First-principles data

compound, space group, case, method, result, observed
CuO, P4_2/mmc, "(101)-oriented surface, slab thickness = 5.1 Å", PBE+D3(BJ), work function 5.62 eV, "CuO (C2/c): work function 5.34 eV (photoelectric threshold of semiconductor, surface possibly not fully clean)"
rock-salt BaSe, -, "(001)-oriented surface, slab thickness = 10.0 Å", PBE+D3, ionization energy 4.23 eV, "BaSe (cubic, Fm-3m): ionisation energy 4.7 eV (298 K, photoelectric threshold)"